First-principles data

1. In3 S4 (Cmmm), uniaxial [010] strain of -3%, laterally clamped: PET-MAD-S 1.6 (machine-learned potential) energy relative to the unstrained cell 8.627 meV/atom, uniaxial stress, positive in tension -4.292 GPa
2. Cu1 O4 Rb1 W1 (I-4), (001) biaxial strain, ε = +1.5%: PBEsol volume 18.9 Å³/atom
3. Ga7 In1 S3 Se5 (P3m1), (0001) biaxial strain, ε = -3%: rev-vdW-DF2 volume 23.3 Å³/atom
4. Hg2SnS2Te (I4/mmm): PET-MAD-S 1.6 (machine-learned potential) (remark: without LO-TO splitting) highest zone-center phonon 265 cm-1
5. Co1 Ni1 Pt2 W2 (P4mm): PBEsol density of states within about 0.2 eV of the Fermi level 1.060 states/eV per atom, spin polarisation near the Fermi level -47.40 %, shear modulus (Hill average) 138.2 GPa, Young's modulus (Hill average) 356.3 GPa, elastic constant C11 540.3 GPa, elastic constant C12 127.4 GPa
6. 2H-niobium disulfide, +1% uniaxial strain parallel to [11-20]: rev-vdW-DF2 density of states within about 0.2 eV of the Fermi level 0.912 states/eV per atom, energy relative to the unstrained cell 0.865 meV/atom, uniaxial stress, positive in tension 1.544 GPa
7. Mo1 Ti1 V4 (Cmmm): PET-OMat-S (machine-learned potential) shear modulus (Hill average) 28.14 GPa, Young's modulus (Hill average) 79.80 GPa, Poisson's ratio (Hill average) 0.418, longitudinal speed of sound in a polycrystal 5.461 km/s, transverse speed of sound in a polycrystal 2.049 km/s, elastic Debye temperature 284.9 K
8. HfSn4S4Se6 (P3m1), +2% biaxial strain in the (0001) plane: optPBE-vdW theoretical band gap 0.61 eV
9. Co1 Pd1 Pt1 Y4 (P2/m): LDA (remark: doubtful: it includes the strain energy of another functional's geometry) formation energy -0.62 eV/atom
10. Be3 Se4 Te2 Zn3 (P3m1): SevenNet-0 (machine-learned potential) volume 22.2 Å³/atom
11. Ag2 Cd1 Ga2 S8 Zn3 (P1), -1.5% uniaxial strain parallel to [010]: HSEsol theoretical band gap 2.53 eV
12. Mo1 Nb1 Se6 W1 (P3m1): vdW-DF3-opt1 volume 20.6 Å³/atom